First-principles data

Formula & Space group & System & Method & Remark & Result \\
\hline
Ti3NbGe5Si3 & P2 & neutral Ti vacancy (VTi) (next to 5 Ge, 2 Nb, 5 Si and 2 Ti), 36-atom simulation cell & MS-B86bl & - & DOS within ~0.4 eV of EF 0.391 states/eV per atom \\
MnP-type WP & Pnma & B substituting for P, 1 in 16 & r²SCAN-L & - & DOS within ~0.4 eV of EF 0.439 states/eV per atom \\
TiPtCuAl(110) slab & F-43m & 8.6 Å thin film & DFT-HSE06 & doubtful: it includes the strain energy of another functional's geometry & E_surf 1.89 J/m^2 \\
Au4Ag & I4/mmm & Li on the Ag site (LiAg), 1/5 substitution & DFT-r2SCAN & - & mean dopant–neighbour distance over the 12 closest atoms 2.866 Å; atomic volume change ΔΩ/Ω0 -0.804 % \\
Sn4GeTe5 & I4 & - & DFT-PBEsol & - & computed largest energy gap near the Fermi level 0.363 eV; computed HOMO-LUMO energy gap ΔEHL 0.363 eV \\
CrZrTaC3(010) slab & Imm2 & 6.7 Å thin film & WC & - & DOS within ~0.2 eV of EF 0.542 states/eV per atom; spin polarisation of the electronic states near the Fermi level 50.64 %; largest atomic spin magnetic moment 2.183 μB \\
Ba3CaSn2O9 & P-3m1 & neutral Ba vacancy (site 1 of 2), 30-atom cell & v2-sregTM & - & DOS within ~0.4 eV of EF 0.948 states/eV per atom \\
Y2Ni2O7 & Fd-3m & P on the O site (PO) (next to 2 Ni), 1/28 substitution & vdW-DF & - & net spin magnetization integrated over the cell 4.981 μB; largest atomic spin magnetic moment 0.709 μB \\
RuCo3Cu & R3m & (11-20) surface, 6.3 Å film & DFT-r2SCAN & - & net magnetic moment μ 1.21 μB/atom \\
In3Al2N3P2 & Cm & - & DFT-r2SCAN & - & computed HOMO-LUMO energy gap ΔEHL 0.048 eV \\
GeSi13 & R3 & neutral H interstitial (H_i), 28-atom cell, Si-rich growth conditions & DFT-HSE06 & doubtful: it includes the strain energy of another functional's geometry & energy of formation 1.80 eV \\
barium zirconium oxide & I4/mcm & C on the O site (CO) (6-fold site), 4.17% C doping & PBEsol+SOC & - & net spin magnetization integrated over the cell 2 μB; largest atomic spin magnetic moment 0.670 μB; magnitude of the largest atomic orbital magnetic moment 0.001 μB \\